We ran PET-MAD-S 1.6 (machine-learned potential) on the neutral C interstitial (C_i) in tetragonal AlMoN2Ta2 (P4/nmm) (relative to the pure elements, supercell of 48 atoms) and found that its E_form is 0.97 eV.
When a neutral Sb vacancy in Cs2Li4AsSb (Pmm2) (32-atom cell, from the pure elements) is calculated with r2SCAN, the E_form is 4.14 eV.
We ran optB88-vdW on a neutral Mo-on-W antisite defect (Mo_W) in hexagonal MoSe8TaW2 (P-6m2) (relative to the pure elements, supercell of 36 atoms) (remark: doubtful: it includes the strain energy of another functional's geometry) and found that its E_form is -0.34 eV.
We ran PBEsol on a neutral missing C atom (v_C) (next to 1 Hf and 5 Ti) in tetragonal C2HfTi (P4/nmm) (relative to the pure elements, supercell of 32 atoms) and found that its E_form is 0.97 eV.
We ran PBEsol on a neutral Pd-on-Hf antisite defect (Pd_Hf) (6-fold site) in monoclinic Hf3In2PdPt2Zn (Cm) (relative to the pure elements, supercell of 27 atoms) (remark: doubtful: it relaxed to a cell whose proportions differ from the given one's by over 8%) and found that its E_form is 1.54 eV.
We ran HSE06 on a neutral Te vacancy (3-fold site) in Rb2Te5 (C2/m) (28-atom cell, Rb-rich) (remark: doubtful: it includes the strain energy of another functional's geometry) and found that its E_form is -0.24 eV.
When a neutral missing Ta atom (v_Ta) (site 1 of 4) in monoclinic MoSe10Ta4 (Cm) (relative to the pure elements, supercell of 45 atoms) is calculated with PET-OMat-S (machine-learned potential) (remark: doubtful: it includes the strain energy of another functional's geometry), the E_form is 4.18 eV.
We ran r2SCAN on a neutral missing In atom (v_In) in trigonal InPSr (P3m1) (relative to the pure elements, supercell of 27 atoms) (remark: doubtful) and found that its E_form is 1.55 eV.
We ran PBEsol on a neutral Sr vacancy in Sr2Ag4ZnAl3 (P-4m2) (40-atom cell, from the pure elements) and found that its E_form is 3.21 eV.
When a neutral Ta-on-In antisite defect (Ta_In) in monoclinic In2NbS6Ta2 (C2) (relative to the pure elements, supercell of 33 atoms) is calculated with HSE06 (remark: doubtful: it includes the strain energy of another functional's geometry), the E_form is 3.11 eV.
We ran LDA on a neutral missing Ti atom (v_Ti) (next to 6 Ge) in hexagonal Ge2SiTi3 (P6_3/mmc) (relative to the pure elements, supercell of 36 atoms) (remark: doubtful: it includes the strain energy of another functional's geometry) and found that its E_form is 3.42 eV.
When a neutral missing Pd atom (v_Pd) (site 2 of 5) in tetragonal AgHfPd14 (P4/mmm) (relative to the pure elements, supercell of 32 atoms) is calculated with mBEEF (remark: doubtful: it includes the strain energy of another functional's geometry), the E_form is 0.96 eV.
We ran AM05 on a neutral missing Si atom (v_Si) (site 4 of 5) in orthorhombic Si11Sn (C222) (Sn-rich limit, 24-atom supercell) and found that its E_form is 3.23 eV.
We ran SOGGA11 on a neutral As-on-Cu antisite defect (As_Cu) (site 2 of 2) in tetragonal As2Cu2GeSiZr2 (P-4m2) (relative to the pure elements, supercell of 32 atoms) (remark: doubtful: it includes the strain energy of another functional's geometry) and found that its E_form is 2.40 eV.
We ran r2SCAN+rVV10 on a neutral Nb-on-W antisite defect (Nb_W) (next to 3 S and 3 Te) in trigonal Nb2STe7W2 (P3m1) (relative to the pure elements, supercell of 36 atoms) and found that its E_form is -1.84 eV.
When a neutral La-on-Tl antisite defect (La_Tl) (site 1 of 2) in monoclinic LaS4Tl2Y (P2/m) (relative to the pure elements, supercell of 32 atoms) is calculated with PBEsol (remark: doubtful), the E_form is -1.35 eV.